[PBEsol on r²SCAN geometries] ZrSi2 in Cmcm, La_Zr, Δμ_i ≤ 0 and vacancy E_f ≥ 0 as the only bounds on the rich limits, no limits from other compounds (remark: not checked against measurements): La impurity formation energy in the Zr-rich limit, referenced to bulk La = 1.90 eV, La impurity formation energy in the Si-rich limit, referenced to bulk La = -0.37 eV
[DFT (r2SCAN)] Ni2Al3 in P-3m1, Re on Al's site, the lowest of the inequivalent sites, rich limits set by the pure elements or spontaneous vacancies, ignoring other compounds (remark: not checked against measurements): Re impurity formation energy in the Ni-rich limit, referenced to bulk Re = 1.54 eV, Re impurity formation energy in the Al-rich limit, referenced to bulk Re = 2.61 eV
[DFT (r2SCAN)] ZrC in Fm-3m, Sn on C's site (remark: not checked against measurements): dissolution energy of Sn with bulk Sn and diamond as reference states = 5.83 eV
[optB86b-vdW on r²SCAN geometries] HfN in Fm-3m, Mg_i (remark: not checked against measurements): Mg defect formation energy (reference: elemental bulk Mg) = 9.54 eV
[DFT (r2SCAN)] an extra Zr atom in amorphous Zr41Si11N48, relaxed from the largest voids, mean over sites (remark: not checked against measurements; a learned potential made the glass; the glass settled further at some sites): formation energy in the Zr-rich limit (bulk Zr reference) = -0.48 eV
[RPBE on rescaled r²SCAN geometries] CoSi2 in Fm-3m, H trapped at a vacancy of Co, H next to 2 Si, including the vacancy's formation, H taken from H2 gas, removed Co referred to the pure element (remark: not checked against measurements): solution energy E_sol excluding zero-point energy = 2.70 eV, ZPE-corrected solution energy (ZPE from r2SCAN) = 2.73 eV
[optB86b-vdW on r²SCAN geometries] Al3Nb in I4/mmm, Sc_Al, lowest-energy inequivalent site, rich limits bounded by the elemental phases or spontaneous vacancy formation, competing compounds not considered (remark: not checked against measurements): Sc impurity formation energy in the Nb-rich limit, referenced to bulk Sc = -0.06 eV, Sc impurity formation energy in the Al-rich limit, referenced to bulk Sc = 0.50 eV
[optB86b-vdW on r²SCAN geometries] Ni2Si in Pnma, Li on Si's site, rich limits set by the pure elements or spontaneous vacancies, ignoring other compounds (remark: not checked against measurements): Li impurity formation energy in the Ni-rich limit, referenced to bulk Li = -0.75 eV, Li impurity formation energy in the Si-rich limit, referenced to bulk Li = 0.86 eV
[PBEsol on r²SCAN geometries] an extra Mo atom in amorphous TeO2, charge +3, Fermi level at mid-gap, mean over cells' lowest sites (remark: not checked against measurements; a learned potential made the glass): formation energy in the Mo-rich limit (bulk Mo reference) = -1.06 eV, solution energy relative to a free Mo atom = -8.18 eV
[DFT (r2SCAN)] IrO2 in P42/mnm, B_i, lowest-energy site, B coordinated by 4 O, B from B2H6 with H2 released (remark: not checked against measurements): solution energy E_sol excluding zero-point energy = -0.45 eV, solution energy E_sol including zero-point energy = -0.75 eV
[PBEsol on r²SCAN geometries] tin interstitial in amorphous SiBCN with 8% hydrogen, net charge 0, mean of per-cell minimum-energy sites (remark: not checked against measurements; the glass is a bond-switching model; the guest binds to a flaw of the glass in some cells; the glass settled further in some cells; this method may prefer other sites): formation energy in the Sn-rich limit (bulk Sn reference) = 0.17 eV, solution energy relative to a free Sn atom = -3.40 eV
[DD-PBE0 on r²SCAN geometries] single Ni impurity in phosphosilicate glass at 1 P : 8 Si, q = -1, midgap Fermi level, mean over the most stable site in each supercell (remark: not checked against measurements; the glass is a bond-switching model): solution energy relative to a free Ni atom = 0.76 eV
[PBEsol on r²SCAN geometries] RhSi in Pnma, La_Si, Δμ_i ≤ 0 and vacancy E_f ≥ 0 as the only bounds on the rich limits, no limits from other compounds (remark: not checked against measurements; may not be converged with the cell's size): La impurity formation energy in the Rh-rich limit, referenced to bulk La = 1.43 eV, La impurity formation energy in the Si-rich limit, referenced to bulk La = 3.20 eV
[RPBE on r²SCAN geometries] MoC in P-6m2, Re_Mo, Δμ_i ≤ 0 and vacancy E_f ≥ 0 as the only bounds on the rich limits, no limits from other compounds (remark: not checked against measurements): Re impurity formation energy in the Mo-rich limit, referenced to bulk Re = 0.04 eV, Re impurity formation energy in the C-rich limit, referenced to bulk Re = -0.33 eV
[RPBE on r²SCAN geometries] interstitial Sb in amorphous Ta50Si20N30, starting positions at the largest voids, after relaxation, mean over sites (remark: not checked against measurements; a learned potential made the glass; an estimate, as the glass settled further at some sites): formation energy in the Sb-rich limit (bulk Sb reference) = 1.80 eV
[DFT (r2SCAN)] HfC in Fm-3m, Cl trapped at a vacancy of Hf, Cl at Hf vacancy, 5 Hf and 5 C neighbours, host C displaced off lattice sites, vacancy formation included, Cl2 gas and elemental Hf references (remark: not checked against measurements): solution energy E_sol excluding zero-point energy = 6.98 eV, solution energy E_sol including zero-point energy = 7.02 eV
[DFT (r2SCAN)] Ti2N in P42/mnm, Pd_N, Δμ_i ≤ 0 and vacancy E_f ≥ 0 as the only bounds on the rich limits, no limits from other compounds (remark: not checked against measurements): Pd impurity formation energy in the Ti-rich limit, referenced to bulk Pd = 2.90 eV, Pd impurity formation energy in the N-rich limit, referenced to bulk Pd = 7.31 eV
[HSE06 on r²SCAN geometries] interstitial Ge in organosilicate glass (SiCOH), CH3/Si = 1/3, q = +1, midgap Fermi level, mean over the most stable site in each supercell (remark: not checked against measurements; the glass is a bond-switching model): solution energy relative to a free Ge atom = -0.69 eV
[DFT (r2SCAN)] an extra Ti atom in amorphous Al3O3N, charge 0, mean over cells' lowest sites (remark: not checked against measurements; a learned potential made the glass): formation energy in the Ti-rich limit (bulk Ti reference) = 1.88 eV, solution energy relative to a free Ti atom = -2.77 eV
[HSE06 on r²SCAN geometries] an extra Pt atom in amorphous Si3N4, charge 0, mean over cells' lowest sites (remark: not checked against measurements; a learned potential made the glass; the guest binds to a flaw of the glass in some cells; the glass settled further in some cells): solution energy relative to a free Pt atom = -3.74 eV
[PBE0-D3(BJ) on r²SCAN+rVV10 geometries] glassy GeS2, one triplet O2 molecule, min.-energy site, 1 cell, d(center–nearest atom) = 3.74 Å in pristine glass, min. contact d(O···S) = 3.37 Å (remark: not checked against measurements; a learned potential made the glass; the search can miss sites where the gas takes an electron or reacts): E(host + dissolved gas) − E(host) − E(free gas) = -0.21 eV
[PBEsol on r²SCAN geometries] an extra Zr atom in amorphous Ru50Ti50, relaxed from the largest voids, mean over sites (remark: not checked against measurements; a learned potential made the glass): formation energy in the Zr-rich limit (bulk Zr reference) = 0.12 eV, solution energy at the easiest hop's saddle against bulk Zr = 1.37 eV
[r²SCAN+rVV10 on r²SCAN geometries] an extra Rh atom in amorphous LaAlO3, charge 0, mean over cells' lowest sites (remark: not checked against measurements; a learned potential made the glass): formation energy in the Rh-rich limit (bulk Rh reference) = 2.51 eV, solution energy relative to a free Rh atom = -3.28 eV
[r²SCAN+rVV10] glassy GeSe, one N2 molecule, min.-energy site, 1 cell, d(center–nearest atom) = 2.8 Å in pristine glass, min. contact d(N···Se) = 2.94 Å (remark: not checked against measurements; a learned potential made the glass): E(host + dissolved gas) − E(host) − E(free gas) = 0.29 eV, ZPE correction to the solution energy = 0.04 eV